{"compound": "Ag3BiTe4", "space_group": "I4/mmm", "method": "HSE06", "lowest optical phonon at the zone centre (negative if imaginary) [cm⁻¹]": 26.68}
{"compound": "ordered BeBr1.5I0.5", "space_group": "Cm", "method": "HSE06+D3", "lowest optical phonon at the zone centre (negative if imaginary) [cm⁻¹]": 32.92}
{"compound": "Au2CuSbSe4", "space_group": "I-42m", "system": "at 1.5 GPa", "method": "PBEsol", "lowest optical phonon at the zone centre (negative if imaginary) [cm⁻¹]": 20.26}
{"compound": "L10 NbIr", "system": "under biaxial strain of +1.6% in the (110) plane, other dimensions fixed", "method": "HSE06", "lowest optical phonon at the zone centre (negative if imaginary) [cm⁻¹]": 135.9}